Simulation summary

Crystal; System; Functional; Remark; Result
amorphous HfO2 with 6.7 OH/nm²; "reaction O-[C4H12NSi]* + HfCl4 → O-HfCl3* + [C4H12NSi]Cl at a full inhibitor layer of bis(dimethylamino)dimethylsilane (bound by SiMe2(NMe2)2 + H* → SiC4H12N* + C2H7N; 1.7 per nm²), less one molecule per cell,, in-plane cell area 1.19 nm², pressure of the gas 10 Pa"; transition-state theory on ωB97M-V//r2SCAN+rVV10; "not checked against measurements; from a constrained structure, not a true saddle; one patch of a glass that a learned potential made; other bonds change too; with estimated vibrations"; "base-10 logarithm of the per-site net rate in s⁻¹ at 150 °C, assuming no competing reactions -10.1; base-10 logarithm of the per-site net rate in s⁻¹ at 250 °C, assuming no competing reactions -5.6; base-10 logarithm of the per-site net rate in s⁻¹ at 350 °C, assuming no competing reactions -2.6"
amorphous SiO2 with 4.1 OH/nm²; "reaction [C4H7O2]* + Hf(NMe2)4 → NMe2* + [C4H7O2]Hf(NMe2)3 (Hf(NMe2)4 = tetrakis(dimethylamido)hafnium) at a full inhibitor layer of butanoic acid (bound by nPrCOOH + OH* → C4H7O2* + H2O; 3.4 per nm²), in-plane cell area 1.45 nm², pressure of the gas 10 Pa"; transition-state theory on r2SCAN+rVV10; "not checked against measurements; an unconfirmed saddle; one patch of a glass that a learned potential made; the separated products may be too high; the slab has a lower form; with estimated vibrations"; "base-10 logarithm of the per-site net rate in s⁻¹ at 150 °C, assuming no competing reactions -13.5; base-10 logarithm of the per-site net rate in s⁻¹ at 250 °C, assuming no competing reactions -11.9; base-10 logarithm of the per-site net rate in s⁻¹ at 350 °C, assuming no competing reactions -10.8"
amorphous Si3N4 with surface densities of 4.3 NH2 and 4.3 NH per nm²; "reaction N-H* + Hf(NMe2)4 → N-Hf(NMe2)3* + HNMe2 (Hf(NMe2)4 = tetrakis(dimethylamido)hafnium) at a full inhibitor layer of benzotriazole (bound by benzotriazole + NH2* → C6H4N3* + NH3; 3.4 per nm²), less one molecule per cell,, in-plane cell area 1.16 nm², pressure of the gas 10 Pa"; transition-state theory on optB88-vdW//r2SCAN+rVV10; "not checked against measurements; its edge-sharing tetrahedra may be unusually reactive; one patch of a glass that a learned potential made; the slab has a lower form; with estimated vibrations"; "base-10 logarithm of the per-site net rate in s⁻¹ at 150 °C, assuming no competing reactions -11.7; base-10 logarithm of the per-site net rate in s⁻¹ at 250 °C, assuming no competing reactions -10.5; base-10 logarithm of the per-site net rate in s⁻¹ at 350 °C, assuming no competing reactions -9.9"
amorphous Al2O3 with 7.2 OH per nm²; "reaction MoF6 → MoF5* + F* at a full inhibitor layer of acetic acid (bound by AcOH + OH* → C2H3O2* + H2O; 5.4 per nm²), less one molecule per cell,, 1.11 nm² cell, gas at 10 Pa"; transition-state theory on rev-vdW-DF2//r2SCAN+rVV10; "not checked against measurements; one patch of a glass that a learned potential made; other bonds change too; the product can fall back, so it assumes a further step that takes 1 s; the reference layer relaxed to a lower form; the slab has a lower form; with estimated vibrations"; "base-10 logarithm of the per-site net rate in s⁻¹ at 250 °C, assuming no competing reactions -24.0; base-10 logarithm of the per-site net rate in s⁻¹ at 400 °C, assuming no competing reactions -21.5; base-10 logarithm of the per-site net rate in s⁻¹ at 550 °C, assuming no competing reactions -19.8"
hydroxyl-covered wurtzite ZnO(0001) (bridging OH coverage 5.6 nm⁻²); "reaction Hf(NMe2)4 → Hf(NMe2)3* + NMe2* (with further changes of bonds; Hf(NMe2)4 = tetrakis(dimethylamido)hafnium), in-plane cell area 1.08 nm², pressure of the gas 10 Pa"; transition-state theory on r2SCAN+rVV10; "this method missed its lab check on sticking probabilities; crowded by its periodic images; includes a rearrangement of the surface; other bonds change too; the polar slab has an unscreened field; the saddle may be that of another motion; with estimated vibrations"; "base-10 logarithm of the per-site net rate in s⁻¹ at 150 °C, assuming no competing reactions 4.1; base-10 logarithm of the per-site net rate in s⁻¹ at 250 °C, assuming no competing reactions 4.1; base-10 logarithm of the per-site net rate in s⁻¹ at 350 °C, assuming no competing reactions 4.0; base-10 logarithm of the per-site net rate in s⁻¹ at 450 °C, assuming no competing reactions 3.8"
clean ruthenium (0001) surface; "reaction C3H7O* → C3H6O + H* at a full inhibitor layer of isopropanol (bound by iPrOH → C3H7O* + ½ H2; 3.8 per nm²), supercell area of 1.57 nm²"; transition-state theory on rev-vdW-DF2//r2SCAN+rVV10; "r2SCAN+rVV10 missed its lab check on layers' densities and losses; a higher saddle may lie on the way; the loss may only thin the layer"; "base-10 logarithm of the per-site net rate in s⁻¹ at 150 °C, assuming no competing reactions 4.6; base-10 logarithm of the per-site net rate in s⁻¹ at 250 °C, assuming no competing reactions 6.3; base-10 logarithm of the per-site net rate in s⁻¹ at 350 °C, assuming no competing reactions 7.4; base-10 logarithm of the per-site net rate in s⁻¹ at 450 °C, assuming no competing reactions 8.2"
clean copper (111) surface; "reaction CoCp2 → C10H9Co* + H* (by C-H scission; CoCp2 = bis(cyclopentadienyl)cobalt), in-plane cell area 0.88 nm², pressure of the gas 10 Pa"; transition-state theory on optB88-vdW//r2SCAN+rVV10; "r2SCAN+rVV10 missed its lab check on sticking probabilities; assumes that the H is carried off"; "base-10 logarithm of the per-site net rate in s⁻¹ at 150 °C, assuming no competing reactions -0.8; base-10 logarithm of the per-site net rate in s⁻¹ at 250 °C, assuming no competing reactions -0.8; base-10 logarithm of the per-site net rate in s⁻¹ at 350 °C, assuming no competing reactions -0.9; base-10 logarithm of the per-site net rate in s⁻¹ at 450 °C, assuming no competing reactions -0.9"
clean (100)-oriented TiN surface; "reaction TiCl4 → TiCl3* + Cl* at a full inhibitor layer of bis(dimethylamino)dimethylsilane (bound by SiMe2(NMe2)2 → SiC4H12N* + C2H6N*; 1.1 per nm²), less one molecule per cell,, in-plane cell area 1.78 nm², pressure of the gas 10 Pa"; transition-state theory on rev-vdW-DF2//r2SCAN+rVV10; "not checked against measurements; its electronic state is in doubt; the product can fall back, so it assumes a further step that takes 1 s; with estimated vibrations"; "base-10 logarithm of the per-site net rate in s⁻¹ at 150 °C, assuming no competing reactions -11.6; base-10 logarithm of the per-site net rate in s⁻¹ at 250 °C, assuming no competing reactions -9.2; base-10 logarithm of the per-site net rate in s⁻¹ at 350 °C, assuming no competing reactions -7.6"